{"compound": "ordered MgGeP₀.₅As₀.₅Bi", "space_group": "C2, No. 5", "method": "r²SCAN", "remark": "doubtful: the gap is so narrow that the bands may be inverted", "mean electron effective mass [electron masses]": 0.04}
{"compound": "Sc₂GeSe", "space_group": "R-3m, No. 166", "system": "+2.25% shear strain between [0001] and [1-100]", "method": "SevenNet-l3i5 (machine-learned potential)", "energy relative to the unstrained cell [meV/atom]": 1.197, "shear stress [GPa]": 0.812}
{"compound": "ScNiAl₂", "space_group": "P4/mmm, No. 123", "method": "PBEsol", "volume [Å³ per atom]": 15.3}
{"compound": "KNaCdSe₂", "space_group": "I-4m2, No. 119", "system": "on the lattice of KNaCdTe2", "method": "r²SCAN+D3(BJ)", "remark": "without LO-TO splitting", "highest zone-center phonon frequency [cm⁻¹]": 226}
{"compound": "Hg₃Zn₃Se₅Te", "space_group": "P3m1, No. 156", "method": "r²SCAN+rVV10", "formation energy [eV per atom]": -0.44}
{"compound": "Rb₂LuGaBr₆", "space_group": "R-3, No. 148", "method": "HSE06", "calculated band gap [eV]": 4.35}
{"compound": "InTe", "space_group": "R3m, No. 160", "system": "-3% biaxial strain in the (0001) plane", "method": "r²SCAN+D3(BJ)", "strain normal to the (0001) plane [%]": 2.196}
{"compound": "B2 CoFe", "space_group": "Pm-3m, No. 221", "system": "-1.2% biaxial strain in the (110) plane", "method": "r²SCAN+rVV10", "net magnetic moment [μB per atom]": 2.39, "observed": "unstrained CoFe (CuZn type, Pm-3m): saturation moment per atom 2.35 μB (0 K, ordered state)"}